DFT results

4H-SiC, (Ga_{Si} + S_{C}) complex by r²SCAN => (0/+) donor level above the valence band 2.46 eV
Bi2O3 (space group P21/c), interstitial H, in the growth that favours it most by r2SCAN with HSE06 band edges => defect formation energy with EF halfway between the VBM and CBM 0.42 eV
LaBiCu₂O₂Se₂ (space group #99), hole self-trapping by r²SCAN (remark: no self-trapped carrier was found) => stabilisation energy of the self-trapped state 0.00 eV
Ba₃Sr₄O₇ (space group #71), V_{O} defect, 4j site at (0.5, 0, 0.07) by DD-RSH-CAM (remark: further charges may be stable) => (+/2+) double donor level above the valence band 3.23 eV, (+/2+) double donor level below the conduction band 2.09 eV, (0/+) donor level above the valence band 4.73 eV, donor ionization energy (0/+) 0.59 eV